Calculated properties

| compound | symmetry | case | theory | remark | result |
|---|---|---|---|---|---|
| orthorhombic Si2N2O | Cmc21, #36 | Ni atom occupying a Si lattice site, charge +1, spin 5/2, about C1 symmetry, nucleus: Si with 1 O at 1.61 Å and 3 N at 1.71 to 1.74 Å, 3.09 Å from the atom with the most spin, mean of 2 alike | HSE06 | - | spin density integrated over the atom's Voronoi cell 0.005 electrons; PAW-sphere s spin population of the atom -0.003 electrons; p-orbital spin population in the atom's PAW sphere -0.005 electrons; d-orbital spin population in the atom's PAW sphere 0.006 electrons |
| amorphous In-Ga oxide (In:Ga = 1:1) | - | O atom (bonded to 2 In and 1 Ga at 1.82 to 2.10 Å), defect-free, quenched sample 8 | LAK on r2SCAN geometries | such values missed their lab check; a learned potential made the glass | C_Q(¹⁷O) 4.29 MHz |
| Ga-Zn-O in the amorphous phase (Ga:Zn at. ratio 5:1) | - | O atom (bonded to 3 Ga and 1 Zn; to 2 Ga and 1 Zn without the defect; 2.07 Å from the defect) at an O vacancy (charge +2; the missing O was bonded to 3 Ga; nearest metals Ga at 2.0 Å, Ga at 2.1 Å, Ga at 2.7 Å, Ga at 2.9 Å and Ga at 3.3 Å) | HSE06 on r2SCAN geometries | such values missed their lab check; a learned potential made the glass; includes a lasting rearrangement of the glass | C_Q(¹⁷O) 5.07 MHz |
| the gas-phase dissociation Cu(nacnac)(PF3)⁺ → Cu(nacnac)⁺ + PF3 | - | nacnac: N,N'-dimethyl-2,4-pentanediiminato | ωB97M-V//ωB97X-D3(BJ) | not checked against measurements | 0 K dissociation energy 1.18 eV |
| isolated Sn adatom at the A-type step (square microfacet) of Ni(111) | - | - | transition-state theory on RPBE | the same calculation in r2SCAN+rVV10 missed its lab check on barriers; only a scale, as the barrier is under 3 kT | on-terrace surface-diffusion hopping rate per path at 25 °C 1.1e+11 s⁻¹; on-terrace surface-diffusion hopping rate per path at 100 °C 1.7e+11 s⁻¹; on-terrace surface-diffusion hopping rate per path at 250 °C 3e+11 s⁻¹; on-terrace surface-diffusion hopping rate per path at 400 °C 4e+11 s⁻¹ |
| amorphous HfO2 on monolayer WS2 | - | O atom (bonded to 1 O at 1.46 Å and 3 Hf at 2.09 to 2.29 Å; 1.5 Å from the defect's centre; 2.4 Å into the amorphous HfO2 from the interface) at an O dangling bond (backed by three Hf) (charge +1; 1.5 Å into the amorphous HfO2 from the interface) in a stack | HSE06 ΔSCF on HSE06+D3(BJ) geometries | atoms' shifts narrowly missed their lab check; one small model of the interface; the defect has rebonded away from its first site | O 1s CLS vs. mean BE inside defect-free a-HfO2 3.06 eV |
| uncoated NiAl(110) substrate | - | ordered monolayer of the carboxylic acid C11H5F17O2 (R-COOH → RCOO* + ½ H2, R = 1H,1H,2H,2H-perfluorodecyl), 2.89 molecules per nm², 1 per cell | optB88-vdW on rev-vdW-DF2 geometries | this kind of calculation missed its lab check; such changes were mostly too negative; noisy by about 0.05 eV | work function difference (coated minus uncoated) 0.17 eV |
| pristine (110) facet of Mo | - | ordered monolayer of the sulfonic acid C6H6O3S (R-SO3H → RSO3* + ½ H2, R = phenyl), 4.09 molecules per nm², 2 per cell | optB88-vdW on rev-vdW-DF2 geometries | this kind of calculation missed its lab check; such changes were mostly too negative; noisy by about 0.05 eV | work function difference (coated minus uncoated) -2.77 eV |
| the reaction Co(Me-amd)2* → Co(CH3NC(CH3)NCH2)(Me-amd)* + H* on Co/Si-terminated CoSi2(110) | - | Me-amd: N,N'-dimethylacetamidinate | optB88-vdW//rev-vdW-DF2 | this method puts whole depositions too far uphill | reaction energy for separately adsorbed reactants and products -0.26 eV |
| zinc blende GaP | F-43m, #216 | Mg-Si pair (Mg_Ga–Si_Ga), charge 0, Cs symmetry, local vibrational mode: the highest of 4 found about its light atoms, mainly a stretch of P-Si | HSE06 at r2SCAN's lattice | - | harmonic frequency calculated in the 64-atom host supercell with one k-point 487 1/cm |
| wurtzite GaN | P63mc | Sc on Ga's site next to Sn on Ga's site, charge +1, atom: Sn with 4 N at 2.03 to 2.05 Å, part of the defect | PBEsol ΔSCF on r2SCAN geometries | such values missed their lab check, which had only other elements | Sn 3d core-level binding energy shift relative to substitutional Sn on the Ga site in charge state +1 -0.03 eV |
| sapphire (Al2O3) | - | Ga-vacancy pair (Ga_Al–Va_Al), charge -2, spin 1/2, about C1 symmetry, nucleus: O with 3 Al at 1.86 to 2.00 Å, with the most spin | r2SCAN on HSE06 geometries | - | ¹⁷O NQCC -11.0 MHz; spin density integrated over the atom's Voronoi cell 0.694 electrons |
| diamond (C) | - | Mg-vacancy pair (Mg_C–Va_C), charge -2, spin 1, about D3d symmetry, nucleus: C with 4 C at 1.53 to 1.55 Å, 2.43 Å from the atom with the most spin, mean of 6 alike | DD-PBE0 on HSE06 geometries | - | carbon-13 contact hyperfine coupling 6.30 MHz; ¹³C anisotropic hyperfine parameter b (A∥ = a + 2b) 1.09 MHz; spin density integrated over the atom's Voronoi cell 0.015 electrons |
| amorphous oxide with a metal composition of In:Ga:Zn = 2:3:1 | - | Ga atom (bonded to 4 O at 1.84 to 1.93 Å), defect-free, quenched sample 6 | r2SCAN with semicore states | such values missed their lab check; a learned potential made the glass | nuclear quadrupole coupling constant C_Q of ⁷¹Ga 27.8 MHz |
| gas-phase reaction CrO2Cl2 + (CH3)3CNH2 → CrO2((CH3)3CNH)Cl + HCl | - | - | transition-state theory with Eckart tunneling on PBE0-D3(BJ)//ωB97X-D3(BJ) | the same calculation in ωB97M-V missed its lab check on rates | log10 k at 100 °C (high-pressure limit, k in cm³ molecule⁻¹ s⁻¹) -19.6; log10 k at 200 °C (high-pressure limit, k in cm³ molecule⁻¹ s⁻¹) -18.8; log10 k at 300 °C (high-pressure limit, k in cm³ molecule⁻¹ s⁻¹) -18.2; log10 k at 400 °C (high-pressure limit, k in cm³ molecule⁻¹ s⁻¹) -17.7 |
| in-plane migration of the B interstitial along the Σ5 (310)[001] symmetric tilt boundary of CsCl-structure RhAl | - | - | r2SCAN | not checked against measurements | point-defect segregation energy from bulk RhAl (negative if exothermic) -4.55 eV |